{"compound": "LiBi4Nb3O14", "space_group": "C2/c", "system": "+1.5% shear strain between [001] and [010]", "method": "DSH+SOC", "computed direct band gap [eV]": 4.548, "measured": "unstrained LiBi4Nb3O14 (C2/c): band gap = 3.0 eV"}